Simulation summary

Calculations on a free-standing 3.96 nm thick (110) film of CuAl2 (I4/mcm) (37 atomic layers, both faces Al-terminated and cut 1.35 Å above the next Al layer, 300 K, current along [001], by projection on atomic spheres) with r2SCAN meta-GGA yield a relative surface-state contribution to the ballistic conductance (states with over 75% weight within 5 Å of the surface) of 0.0 %. Calculations on an isolated 2.95 nm thick (110) slab of RuAl (Pm-3m) (14-atomic-layer slab, ordered O adsorption on the top side at 7.9 × 10¹⁴ atoms/cm², conduction along [001] at 300 K, site-projected within atomic spheres) with r2SCAN meta-GGA (remark: magnetic here, unlike the bulk, perhaps spuriously; functionals differ widely on its moments) yield a relative surface-state contribution to the ballistic conductance (states with over 75% weight within 5 Å of the surface) of 3 %. With r2SCAN meta-GGA, we obtain for an isolated 3.92 nm thick (111) slab of Cu (Fm-3m) (19 monolayers, 300 K, transport along [10-1], projected onto atomic spheres) a relative surface-state contribution to the ballistic conductance (states with over 75% weight within 5 Å of the surface) of 1 %. Calculations on an isolated 4.05 nm thick (110) slab of NiAl (Pm-3m) (20 monolayers, 300 K, transport along [001], projected onto atomic spheres) with r2SCAN meta-GGA yield a relative surface-state contribution to the ballistic conductance (states with over 75% weight within 5 Å of the surface) of 4 %.